{"compound": "polar orthorhombic (Pca21) HfO2 with Al on 3.12% of the cation sites and Nb on 3.12% of the cation sites", "system": "stress-free, one quasi-random Hf30AlNbO64 cell, uniform polarization reversal with oxygen crossing the cation planes, through Pbcm", "method": "LDA", "remark": "the same calculation in r2SCAN+rVV10 missed its lab check; real films switch at far lower fields", "intrinsic coercive field for forward switching, from the steepest slope of the energy path [MV/cm]": 17.7, "Ec (intrinsic, max. path slope, backward) [MV/cm]": 16.9}